Calculated properties

| Compound | Case | Method | Elevation of Cu relative to its starting height at an elapsed time of 130.84 fs [Å] | Elevation of Cu relative to its starting height at an elapsed time of 167.59 fs [Å] |
|---|---|---|---|---|
| clean Cu(110) | recoil ejection of Cu from the surface, kick 25° from the outward normal at a random open azimuth to the Cu atom, which has 7 Cu-Cu bonds to the surface and is outermost, 0.72 nm² cell at 0 K, one trajectory after a recoil of 6.516 eV | r²SCAN molecular dynamics | 3.52 | 4.00 |